Computed values

Within MACE-MPA-0 (machine-learned potential), C2 Hf3 N2 Nb1 (Pmm2) is found to have a lowest zone-center optical phonon frequency (negative if imaginary) of 106.7 cm-1.

Within PBEsol, Cd3 Ni2 (P-3m1) (constrained to the Pd2Cd3 lattice) is found to have a lowest zone-center optical phonon frequency (negative if imaginary) of 71.07 cm-1.

Within r²SCAN, ferroelectric orthorhombic HfO2 (-1% strain applied along the [010] axis) is found to have a lowest zone-center optical phonon frequency (negative if imaginary) of 126.2 cm-1, an average κL at 300 K of 11.70 W/(m K) and a mean κ_lat of the monoisotopic crystal at T = 300 K of 11.74 W/(m K). Measurements on unstrained HfO2 (monoclinic, P21/c) find a thermal conductivity of 1.14 W/(m K).

Bi1 Cl2 Sb1 Te2 (Pm) was studied in r2SCAN+D3(BJ), where its lowest zone-center optical phonon frequency (negative if imaginary) equals 48.29 cm-1.

Hf1 Se2 Te2 Ti1 (P3m1) was studied in rVV10, where its lowest zone-center optical phonon frequency (negative if imaginary) equals 22.85 cm-1.

Ge1 S5 Sn4 (R-3m) was studied in PBEsol, where its lowest zone-center optical phonon frequency (negative if imaginary) equals -49.94 cm-1.

Ne (Pm-3n) was studied in LDA, where its lowest zone-center optical phonon frequency (negative if imaginary) equals 45.71 cm-1.

Within BEEF-vdW, Cu2 In4 P1 Sb1 Te4 (C222) is found to have a lowest zone-center optical phonon frequency (negative if imaginary) of 40.57 cm-1.

LaSbO4 (C2/c) was studied in r2SCAN+D4, where its lowest zone-center optical phonon frequency (negative if imaginary) equals 98.11 cm-1, its average high-frequency dielectric constant equals 4.065 and its n∞ (orientational average) equals 2.016.

Within PET-OMat-S+D3(BJ) (machine-learned potential), As1 S2 Te1 (P1) is found to have a lowest zone-center optical phonon frequency (negative if imaginary) of 48.45 cm-1.

Within MACE-MPA-0 (machine-learned potential), MgZr3N (Pmmm) (at 12 GPa) is found to have a lowest zone-center optical phonon frequency (negative if imaginary) of 116.9 cm-1.

S1 Se1 Tl1 Y1 (P-6m2) ([0001] axis strained by -3.6%, remaining dimensions unchanged) was studied in PBEsol, where its lowest zone-center optical phonon frequency (negative if imaginary) equals 41.44 cm-1, its average high-frequency dielectric constant equals 8.440, its n∞ (orientational average) equals 2.905 and its birefringence n∥ − n⊥ relative to the optic axis equals 0.120.